DFT results

- Ta5Nb4Pt [P4/mmm]: PET-OMat-S (machine-learned potential) compression modulus 186 GPa
- BaMo3Te3 [P63/m, No. 176]: GGA-PBEsol compression modulus 57 GPa
- GeLaRh [C2/m, No. 12]: PET-OMat-S (machine-learned potential) compression modulus 75 GPa
- Au3InPd [Cmcm, No. 63]: MACE-MPA-0 (machine-learned potential) compression modulus 115 GPa
- MoSi2W [P4mm, No. 99]: GGA-PBEsol compression modulus 245 GPa
- CoFeMn2 [I-4m2, No. 119]: SevenNet-0 (machine-learned potential) compression modulus 194 GPa
- AgAuK2Te4Zr [C222, No. 21]: HSE compression modulus 20 GPa
- AgAuPt2Sc4 [R-3m, No. 166]: GGA-PBEsol compression modulus 127 GPa
- Bi3Mg2PSr4 [Cm, No. 8]: r²SCAN compression modulus 35 GPa
- BaSe3Sr3Te [Immm, No. 71]: r²SCAN compression modulus 40 GPa
- PtSeO3 [P21/m]: r2SCAN+rVV10 compression modulus 37 GPa
- As2Cd2PbSb2Sn [C2, No. 5]: PET-MAD-S 1.6 (machine-learned potential) compression modulus 46 GPa
- FeNiTe [P-3m1]: r2SCAN+rVV10 compression modulus 53 GPa
- AuCu6Pd2Pt3 [I4mm, No. 107]: PET-OMat-S (machine-learned potential) compression modulus 168 GPa
- As7SbSc10Se2 [Pm, No. 6]: PET-OMAD-S (machine-learned potential) compression modulus 84 GPa
- Zn5CdS5Se [P2]: PET-OMAD-S (machine-learned potential) compression modulus 71 GPa